[r2SCAN+rVV10] amorphous Si3N4 functionalized with fluorine at 4.3 atoms/nm² and NH at 4.3 groups/nm², MoCl5 adsorbed, cell footprint 1.16 nm² (remark: one patch of a glass that a learned potential made; the slab has a lower form): adsorption-induced dipole moment per cell, positive if its positive end points away from the surface = -0.55 e Å, zero-point energy correction to the adsorption energy = 0.04 eV, molar entropy of adsorption (harmonic) at 250 °C and 1 bar = -185 J/(mol K)
[r2SCAN+rVV10] clean (110) surface of molybdenum, H2O adsorbed on a full inhibitor layer of butanal (bound by butanal → C4H7O* + ½ H2; 5.9 per nm²), cell footprint 1.54 nm² (remark: the reference surface relaxed to a lower form): adsorption-induced dipole moment per cell, positive if its positive end points away from the surface = -0.14 e Å, work function change ΔΦ on adsorption = 0.16 eV, zero-point energy correction to the adsorption energy = 0.07 eV, molar entropy of adsorption (harmonic) at 250 °C and 1 bar = -121 J/(mol K)
[r2SCAN+rVV10] clean (110) surface of tungsten, HfI4 adsorbed, cell footprint 1.13 nm²: adsorption-induced dipole moment per cell, positive if its positive end points away from the surface = 0.63 e Å, work function change ΔΦ on adsorption = -1.01 eV, zero-point energy correction to the adsorption energy = 0.01 eV, molar entropy of adsorption (harmonic) at 250 °C and 1 bar = -196 J/(mol K)
[r2SCAN+rVV10] α-cristobalite SiO2(101) with 4.9 single silanols per nm², aniline adsorbed, 1.63 nm² cell: adsorption-induced dipole moment per cell, positive if its positive end points away from the surface = 0.36 e Å, zero-point energy correction to the adsorption energy = 0.05 eV, molar entropy of adsorption (harmonic) at 250 °C and 1 bar = -177 J/(mol K)